DFT results

Compound	System	Theory	Remark	Molecular adsorption energy (negative if bound) [eV]
bare TiN(100)	tricarbonyl(trimethylenemethane)ruthenium adsorbed on a full inhibitor layer of pentanenitrile (bound by BuCN → C5H8N* + ½ H2; 2.8 per nm²), 1.78 nm² cell	optB88-vdW//r²SCAN+rVV10	not checked against measurements; its electronic state is in doubt	-1.00
a-SiO₂ (4.1 OH nm⁻²) bearing O-Ru(cymene)(chd·H)* from O-H* + Ru(cymene)(chd) → O-Ru(cymene)(chd·H)*	H2 adsorbed, lateral cell area: 1.45 nm²	optB88-vdW//r²SCAN+rVV10	not checked against measurements; one patch of a glass that a learned potential made; the precursor's own reaction is doubtful; the slab has a lower form	-0.20
amorphous HfO₂ surface with an OH density of 6.7 nm⁻²	trichloro(cyclopentadienyl)hafnium adsorbed on a full inhibitor layer of butanethiol (bound by BuSH + OH* → C4H9S* + H2O; 3.3 per nm²), less one molecule per cell,, lateral cell area: 1.19 nm²	HSE06-D3(BJ)//r²SCAN+rVV10	not checked against measurements; one patch of a glass that a learned potential made	-1.67
AlN(0001) with every outermost Al atom capped by NH₂ or NH₃ in a 3:1 ratio, after MoOCl₄ reacts at N-H* to give N-MoOCl₃* and HCl	H2 adsorbed, lateral cell area: 1.00 nm²	optB88-vdW//r²SCAN+rVV10	not checked against measurements; the polar slab has an unscreened field; the precursor's own reaction is doubtful	-0.14
bare ruthenium(0001)	dicobalt hexacarbonyl tert-butylacetylene adsorbed on a full inhibitor layer of aniline (bound by aniline → C6H6N* + ½ H2; 1.9 per nm²), less one molecule per cell,, lateral cell area: 1.57 nm²	rev-vdW-DF2//r²SCAN+rVV10	not checked against measurements	-6.54
bare W(110)	bis(acetylacetonato)dioxomolybdenum adsorbed on a full inhibitor layer of (dimethylamino)trimethylsilane (bound by SiMe3(NMe2) → SiC5H14N* + ½ H2; 2.0 per nm²), less one molecule per cell,, 1.48 nm² cell	optB88-vdW//r²SCAN+rVV10	not checked against measurements	-4.69
bare Cu(111)	HfCl4 adsorbed on a full inhibitor layer of 1,3-diisopropylimidazol-2-ylidene (bound by IiPr → IiPr*; 1.3 per nm²), 1.48 nm² cell	r²SCAN+rVV10	not checked against measurements; it binds more strongly between the inhibitors	-0.55
amorphous Si3N4 with 4.3 NH2 and 4.3 NH per nm², carrying the product of N-H* + MoO2(acac)2 → N-MoO2(acac)* + Hacac	H2 adsorbed, lateral cell area: 2.33 nm²	rev-vdW-DF2//r²SCAN+rVV10	not checked against measurements; one patch of a glass that a learned potential made; the precursor's own reaction is doubtful; the reference surface relaxed to a lower form; the slab has a lower form	-0.06
amorphous Al₂O₃ surface with an OH density of 7.2 nm⁻²	MoOF4 adsorbed on a full inhibitor layer of bis(dimethylamino)dimethylsilane (bound by SiMe2(NMe2)2 + H* → SiC4H12N* + C2H7N; 1.8 per nm²), less one molecule per cell,, lateral cell area: 1.11 nm²	optB88-vdW//r²SCAN+rVV10	not checked against measurements; includes a rearrangement of the surface; one patch of a glass that a learned potential made; the slab has a lower form	-1.48